Calculated properties

[optB88-vdW//rev-vdW-DF2] surface reaction CCHCH2CHC_ads → CCHCHCHC_ads + H_ads on single-crystal Pt(111) (remark: the same calculation in rev-vdW-DF2 missed its lab check): intrinsic activation energy of the surface step, from the adsorbed reactant = 1.19 eV
[ωB97M-V/SMD//B3LYP-D4 with no outer waters] [Zr(C2H4NO2)2(OH)3]⁻ anion in water, pentagonal bipyramidal, singlet, ligand bound by 2 amine N and 2 carboxyl O; ligand, in any protonation state: glycinate: Zr IAO atomic charge = 1.64 e, mean intrinsic atomic orbital charge per glycinate ligand = -0.52 e, mean q_IAO per OH ligand = -0.53 e, maximum hydrogen IAO charge = 0.384 e
[HSE06-D3(BJ)//r2SCAN+rVV10 with a CCSD(T) cluster correction] (0001) surface of β-Si3N4 terminated by NH2 (6.0 nm⁻²) and NH (6.0 nm⁻²), etch step (*N)2(*NH)SiH + HF(g) → (*N)2SiHF···*NH2 (HF adding across the Si-N back bond (to *NH)), 1.50 nm² supercell (remark: not checked against measurements): binding energy of the reactant to the surface (negative if bound) = -0.72 eV
[r²SCAN] amorphous indium zinc oxide with an atomic In:Zn ratio of 1:1, Zn atom (bonded to 4 O; 2.85 Å from the defect) at an O vacancy with one H 2.3 Å away (charge -1; as H on metal; the missing O was bonded to 1 In and 3 Zn; the metals nearest to the vacant site are In at 1.9 Å, Zn at 2.0 Å, Zn at 2.2 Å, Zn at 2.2 Å and In at 3.0 Å) (remark: such values missed their lab check; a learned potential made the glass; it may ionize in a larger cell; metals trap two of the electrons, and in HSE06 such forms are almost never as stable as charge +1): ⁶⁷Zn quadrupolar coupling constant C_Q = 18.1 MHz, electric field gradient asymmetry parameter = 0.46
[r2SCAN+rVV10] hydroxylated monoclinic HfO2(-111) with terminal and bridging OH densities of 2.3 and 2.3 nm⁻² respectively, band of the bend of OH bonded to Hf (one mode per cell) at the reacting site before the step O-H* + ZrCl4 → O-ZrCl3* + HCl, 1.3 nm² supercell (remark: such values missed their lab check in r2SCAN+rVV10): harmonic wavenumber = 692 1/cm
[r²SCAN] an As vacancy near the interface of Al2O3 on In0.5Ga0.5As(110), 3.1 Å into the In0.5Ga0.5As from interface 1, the upper (110) face of In0.5Ga0.5As against Al2O3, at a site bonded to 2 Ga + 2 In (remark: one site in one model; not converged with the cell's size; the same calculation in HSE06 missed its lab check): Hubbard U of the defect level, U_eff, with q = +2 as the middle charge state = -0.16 eV
[HSE06] AlGaSb2 (space group P-4m2), point defect As_i, ordered alloy, chemical potentials referenced to the elemental phases (remark: a lower state may be missing; not checked against measurements): formation energy ΔEf with the Fermi level at the center of the bandgap = 2.55 eV, lowest-formation-energy charge state at midgap = -1 e, E_f(q = +1, EF = E_VBM) = 2.04 eV, E_f(q = -1, EF = E_VBM) = 3.09 eV
[DD-r2SCAN + one-dimensional multiphonon theory with HSE06 coupling] InGaZnO4 (indium gallium zinc oxide) (space group P2/m), Zn_Ga–Si_Ga complex, cation-ordered structure, total magnetic moment 1 μB for q = +1 and 0 μB for q = 0 (remark: the carrier changes its orbital on the way; other routes probably dominate; such values missed their lab check badly, and real capture can be far faster): direct MPE electron capture cross section at 300 K (initial charge +1) = 1.8e-23 cm²
[r²SCAN] GaSb (F-43m) with Si on 1.56% of the Sb sites (2.7×10²⁰ cm⁻³), periodic array of neutral dopants, at the undoped r2SCAN+rVV10 lattice, no spin-orbit coupling (remark: the same calculation in HSE06 missed its lab check): increase in the optical gap ΔEg,opt = 0.303 eV, free-hole optical mass m_opt = 0.306 m_0, unscreened free-carrier plasma energy = 1.11 eV
[r2SCAN-D4/SMD//B3LYP-D4 with no outer waters] aqueous conversion of [Ti(HPO4)2(OH)2(H2O)]²⁻ (distorted octahedral, singlet, ligand bound by 3 phosphoryl O, protonated at phosphoryl O ×2) to [Ti(HPO4)2(OH)2]²⁻ (octahedral, singlet, ligand bound by 4 phosphoryl O, protonated at phosphoryl O ×2), balanced by liquid water; ligand, in any protonation state: phosphate (remark: not checked against measurements): standard free energy change ΔG° at 25 °C = -5.8 kJ/mol
[HSE06] fluorite calcium difluoride, O_F–O_F complex, ground-state configuration in each charge state (remark: not checked against measurements): (+2/+1) level relative to the valence band maximum = 2.34 eV
[optB88-vdW//rev-vdW-DF2] COOH adsorbed on Ru(0001) precovered with 9.8 O per nm², 1.02 nm² cell (remark: the same calculation in rev-vdW-DF2 missed its lab check on clean surfaces): formation energy taking H2O(g), CH4(g) and H2(g) as reference states = 1.37 eV, adsorption energy difference from the bare surface (positive if weaker) = 0.41 eV